## CsYMgSe3 [P2_1/m]
r²SCAN+rVV10 results
EFG V_zz (Mg): 0.89 ×10²¹ V/m²
η_Q(Mg): 0.86
absolute value of the nuclear quadrupole coupling constant of magnesium: 4.28 MHz
highest-frequency Mg NQR line: 1.16 MHz

## Cr3Te2S2 [C2/m]
r2SCAN meta-GGA results
saturation magnetization: 0.77 T
spin polarization at the Fermi level: 100 %